rhombohedral Li2Sc2Te3Se in R3m; PET-OMat-S+D3(BJ) (machine-learned potential) (remark: doubtful: the cell and its end members may not have kept one structure); mixing enthalpy with respect to R3m LiScTe2 and R3m LiScSe2: 4.585 meV/atom
rhombohedral LiScTeSe in R3m; PET-OMat-S+D3(BJ) (machine-learned potential) (remark: doubtful: the cell and its end members may not have kept one structure); mixing enthalpy with respect to R3m LiScTe2 and R3m LiScSe2: 4.530 meV/atom